Within EAM (force field), AlTa4W5 in P4/mmm, tetragonal (+1% biaxial strain in (001), no Poisson relaxation) (remark: without LO-TO splitting) is found to have a maximum zone-center phonon frequency (no LO-TO splitting) of 259 1/cm.

Au4PdSr in Amm2, orthorhombic was studied in PBEsol, where its V/N equals 20.1 Å3/atom.

Within HSE06, Ba2H3I in P-3m1 is found to have a computed direct gap Eg,dir of 3.554 eV.

Zn4S3Te in R3m (-4.5% uniaxial strain along [0001]) was studied in HSE06, where its lowest zone-center optical phonon frequency (negative if imaginary) equals 40.62 1/cm.